Calculated properties

According to GGA-PBEsol, BiTeS (010) (space group C2/m) (4.3 Å film) has an electron affinity χ of 4.24 eV.
At the GGA-PBEsol level, ordered PbSe0.8Te0.2 (010) (space group Immm) (9.3 Å film) shows an electron affinity χ of 3.85 eV.
At the HSE level, the (11-20) surface of BaMgAsH (space group P3m1) (6.8 Å film) shows an electron affinity χ of 2.16 eV.
According to GGA-PBEsol, ordered In0.25Al0.75P (010) (space group Cm) (5.9 Å film) has an electron affinity χ of 4.50 eV.
At the r²SCAN+rVV10 level, a sheet of cobalt(III) chloride shows an electron affinity χ of 5.35 eV.
At the GGA-PBEsol level, In2AlAsSb2 (100) (space group I-4m2) (4.4 Å film) shows an electron affinity χ of 3.94 eV.
At the vdW-DF2 level, the (100) surface of Ca2Pb (space group Pnma) (18.4 Å film) shows an electron affinity χ of 2.91 eV.
According to rVV10, a sheet of Ta2W2O11 (space group R-3m) (2 layers) has an electron affinity χ of 6.09 eV.
At the GAM level, barium metatantalate (11-20) (space group P-31m) (10.7 Å film) shows an electron affinity χ of 2.98 eV.
At the rev-vdW-DF2 level, a sheet of cadmium chloride (space group R-3m) (5 layers) shows an electron affinity χ of 4.67 eV.
At the r²SCAN level, substitutional tellurium on the sulfur site (Te_{S}) (next to 1 Sn and 2 Ti) in a sheet of Hf2Ti2SnS10 (1 in 30) shows an electron affinity χ of 5.64 eV.
At the PBEsol+U level, magnesium titanate (100) (space group P-1) (10.0 Å film) shows an electron affinity χ of 1.49 eV.
According to HSE, Tl2ZnF4 (100) (space group I4/mmm) (10.3 Å film) has an electron affinity χ of 2.59 eV.
At the BEEF-vdW level, a sheet of VSn2S4Se2 (space group C2/m) (2 layers) shows an electron affinity χ of 6.17 eV.
According to TASK, ordered Mg0.5Cd0.5S (110) (space group Pmc21) (14.1 Å film) has an electron affinity χ of 2.63 eV.
At the HSEsol level, a sheet of Pd2GeO6 (space group C2/m) (3 layers) shows an electron affinity χ of 6.36 eV.
According to HSE, the (010) surface of LiMnF4 (space group P21/c) (9.3 Å film) has an electron affinity χ of 5.09 eV.
At the r²SCAN+D3(BJ)-ATM level, the (100) surface of LuCuO3 (space group Pnma) (6.1 Å film) shows an electron affinity χ of 5.80 eV.
According to LDA, a sheet of H3CdSI3 (space group P1) (2 layers) (remark: doubtful) has an electron affinity χ of 3.41 eV.
At the vdW-DF3-opt1 level, the (110) surface of SrTcO3 (space group C2/m) (10.4 Å film) shows an electron affinity χ of 3.26 eV.
At the HSE level, LiBiF4 (101) (space group I41/a) (14.3 Å film) shows an electron affinity χ of 1.43 eV.
At the r²SCAN+D3(BJ) level, the (110) surface of LiCdBO3 (space group P-1) (4.4 Å film) shows an electron affinity χ of 2.62 eV.
According to HSE, a (100) film of K2NaNbSe4 (about 12 Å thick (on the ordered crystal's own axes)) has an electron affinity χ of 3.69 eV.
According to GGA-PBEsol, Cu2HfSSe2 (001) (space group C2/m) (6.6 Å film) has an electron affinity χ of 3.89 eV.